{"compound": "EuZr(BO₃)₂", "space_group": "R3̄c", "method": "GGA-PBEsol", "f → unoccupied band transition energy within Hubbard-I [eV]": 3.2}
{"compound": "EuBiO₂Br₂", "space_group": "P4mm", "method": "GGA-PBEsol", "f → unoccupied band transition energy within Hubbard-I [eV]": 8.6}
{"compound": "SmScSb", "space_group": "I4/mmm", "method": "GGA-PBEsol", "f → unoccupied band transition energy within Hubbard-I [eV]": 5.6}
{"compound": "EuB₃O₆", "space_group": "C2/c", "method": "GGA-PBEsol", "f → unoccupied band transition energy within Hubbard-I [eV]": 9.3}
{"compound": "Yb₂O₃", "space_group": "R3̄c", "method": "GGA-PBEsol", "f → unoccupied band transition energy within Hubbard-I [eV]": 7.0}
{"compound": "LiYbO2", "space_group": "I41/amd", "method": "GGA-PBEsol", "f → unoccupied band transition energy within Hubbard-I [eV]": 7.1}
{"compound": "SmBiTe", "space_group": "P4/nmm", "method": "GGA-PBEsol", "f → unoccupied band transition energy within Hubbard-I [eV]": 6.5}
{"compound": "LiEuF₃", "space_group": "R3̄c", "method": "GGA-PBEsol", "f → unoccupied band transition energy within Hubbard-I [eV]": 3.4}
{"compound": "Eu(OH)₂I", "space_group": "P2₁/m", "method": "GGA-PBEsol", "f → unoccupied band transition energy within Hubbard-I [eV]": 8.6}
{"compound": "Sm₃Lu₃MoTe₂", "space_group": "P6̄2m", "method": "GGA-PBEsol", "f → unoccupied band transition energy within Hubbard-I [eV]": 5.7}
{"compound": "Sm5Bi3", "space_group": "P63/mcm", "method": "GGA-PBEsol", "f → unoccupied band transition energy within Hubbard-I [eV]": 5.6}
{"compound": "RbEuHf₂O₆", "space_group": "P3̄1m", "method": "GGA-PBEsol", "f → unoccupied band transition energy within Hubbard-I [eV]": 7.8}